Calculated properties

When 3C-SiC (F-43m) with S on 3.12% of the Si sites (1.5×10²¹ cm⁻³) (periodic array of neutral dopants, at the undoped r2SCAN lattice, site symmetry 3m, no spin-orbit coupling) is calculated with TASK on r²SCAN geometries (remark: not checked against measurements; the conduction band edge is ill-defined), the doping-induced energy shift of the bottom level of the split CB edge manifold is -1.036 eV, the unfolded spectral weight of the lowest component of the split conduction band minimum is 12 %, the doping-induced shift of the second-lowest level of the split conduction band edge is 0.045 eV, the spectral weight of the first excited sublevel of the split conduction band minimum (CBM) is 66 %, the doping-induced shift of the third-lowest CBM sublevel is 0.480 eV and the spectral weight of the third-lowest level of the split bottom of the conduction band is 10 %.
We ran rev-vdW-DF2 on an ordered monolayer of the silanetriol C6H8O3Si (O-H* + R-Si(OH)3 → O-Si(OH)2R* + H2O, R = phenyl) on α-quartz SiO2(10-10) with 7.6 vicinal silanols per nm² (2-molecule cell, 3.82 molecules/nm²) (remark: not checked against measurements; the silanes aren't cross-linked) and found that its average reaction energy per adsorbate (uncoated surface and gas as reference, negative = favourable) is -0.67 eV and its ΔE_rxn per unit area (vs uncoated surface + gas, negative if exothermic) is -2.6 eV/nm².
When V at the Σ3 (112)[1-10] symmetric tilt grain boundary in fcc Cu (one solute atom per 0.63 nm²) is calculated with RPBE (remark: only its sign in r2SCAN was checked against measurements), the solute-induced change in the work of separation per solute atom in the Rice-Wang model, solute staying where cleavage leaves it (negative = embrittling) is 0.30 eV.
We ran PBE0-D3(BJ)//ωB97X-D3(BJ) on the product-side complex in the gas-phase protolytic ligand exchange RhCl3 + HBr → RhBrCl2 + HCl (multiplicity = 1) (remark: not checked against measurements; a ground state's spin is unsure) and found that its relative enthalpy at 298 K (vs. separated reactants) is -74.4 kJ/mol.
When a B atom (in BF2; bonded to 2 F, and to N of the surface) of reacted BF3 (split into BF2 (on Al and N) and F (on Al)) on clean AlN(10-10) (surface coverage 1.08 nm⁻²) is calculated with r²SCAN on r²SCAN+rVV10 geometries (remark: other products may be lower), the ground-state Bader charge of B is 2.35 e.
We ran r2SCAN on an O atom (bonded to 1 In, 1 Ga and 1 Zn; 2.59 Å from the defect) at an O vacancy (charge 0; the missing O was bonded to 2 In and 2 Ga; nearest metals Ga at 1.6 Å, In at 2.0 Å, In at 2.2 Å, Ga at 2.2 Å and Zn at 3.5 Å) in amorphous In-Ga-Zn-O (In:Ga:Zn = 2:3:1) (remark: not checked against measurements; a learned potential made the glass; with the core hole its sign may differ) and found that its initial-state chemical shift of the O 1s binding energy from its mean in the defect-free film is 0.00 eV and its O 1s binding energy shift without final-state effects, relative to the same atom in the absence of the defect is 0.14 eV.
We ran G0W0@ωB97X-D3(BJ)//ωB97X-D3(BJ) on gaseous RuBr(CO)3 (name: bromotricarbonylruthenium) (remark: not checked against measurements) and found that its binding energy of occupied level 19 counted down from the HOMO, degenerate levels counted once is 35.2 eV and its binding energy of occupied level 20 counted down from the HOMO, degenerate levels counted once is 36.0 eV.
When Sc diffusion via vacancies in Nb2N (P-31m) (Nb sublattice, paired with V_Nb, rich limits at the elemental references or the onset of spontaneous vacancy formation, other compounds not considered) is calculated with RPBE on r²SCAN geometries (remark: the same calculation in r2SCAN missed its lab check; diffusion in real samples may be far faster), the activation energy of diffusion with equilibrium vacancies, Nb-rich is 5.70 eV and the activation energy of diffusion with equilibrium vacancies, N-rich is 4.48 eV.
When a free-standing 1.24 nm thick (111) film of TiSi2 (Fddd) (with a the shortest axis and c the longest, 20 atomic layers, both faces Si-terminated and cut 0.28 Å above the next Si layer, with 4.4 Cl atoms/nm² adsorbed in an ordered layer on the top face) is calculated with r2SCAN (remark: this method missed its lab check on elements' work functions), the (Φ_top + Φ_bottom)/2 is 4.95 eV.
When a Mo atom (bonded to 6 F, and to O of the surface) of intact adsorbed MoF6 on bare (101) surface of anatase TiO2 (surface coverage 0.86 nm⁻²) is calculated with PBEsol ΔSCF on r²SCAN+rVV10 geometries (remark: not checked against measurements; at best metastable, as a reacted form is lower; less sure, as electrons probably drifted into a level that the hole pulls down; less sure for a transition metal in a compound), the Mo 3d5/2 binding energy shift relative to Mo bonded to 6 F in gas-phase MoF6 is -3.24 eV.
We ran r2SCAN on H at an interstitial site near the interface between HfO2/SiO2 and strained Si0.75Ge0.25(001) (in-plane lattice parameter of Si) (0.0 Å into the Si0.75Ge0.25 from interface 1, the upper (001) face of Si0.75Ge0.25 against SiO2, bonded to 1 Ge + 1 Si at charge +1, bonded to 1 Si at charge -1) (remark: one site in one model; shallow levels aren't counted) and found that its charge state with minimum formation energy at the Si0.75Ge0.25 VBM is 1 e and its lowest-energy charge state with the Fermi level at the Si0.75Ge0.25 CBM is -1 e.
When a Cr-for-Ga substitution in GaP (charge 0, spin 3/2, about C3v symmetry, nucleus: Ga with 4 P at 2.35 to 2.36 Å, 3.96 Å from the atom with the most spin, mean of 3 alike) is calculated with DD-PBE0 on HSE06 geometries, the net spin within the atom's Voronoi cell is 0.022 electrons.